DFT results

near-interface H interstitial in the o-Hf0.5Zr0.5O2(100)/a-SiO2 stack, 4.0 Å into the orthorhombic Hf0.5Zr0.5O2 from interface 2, bonded to 1 O at charge +1, bonded to 2 Hf + 1 Zr at charge -1 by HISS (remark: one site in one model; a metastable level in HSE06; the H stays a proton, with its electrons on the stack's own atoms; the same calculation in HSE06 missed its lab check) -> defect charge transition energy (+1/0) above the valence band edge of orthorhombic Hf0.5Zr0.5O2 5.66 eV, defect charge transition energy (0/-1) above the valence band edge of orthorhombic Hf0.5Zr0.5O2 3.57 eV
near-interface H interstitial in the o-Hf0.5Zr0.5O2(100)/a-Al2O3 stack, 2.5 Å from interface 2 in a-Al2O3, bonded to 1 O for q = +1 and to 2 Al for q = -1 by TASK (remark: one site in one model; the same calculation in HSE06 missed its lab check) -> defect charge transition energy (+1/-1) above the valence band edge of orthorhombic Hf0.5Zr0.5O2 3.22 eV